Computed values

According to HSE06 on r2SCAN geometries, a Ga atom (bonded to 5 O; 3.99 Å from the defect) at interstitial H (charge -1; as H on metal; nearest metals Zn at 1.7 Å, In at 1.9 Å, Zn at 2.4 Å, In at 3.1 Å and Ga at 3.5 Å) in amorphous InGaZnO4 (remark: such values missed their lab check; a learned potential made the glass; usually not the lowest form at this charge) has a quadrupole interaction constant C_Q of the ⁷¹Ga nucleus of -28.0 MHz.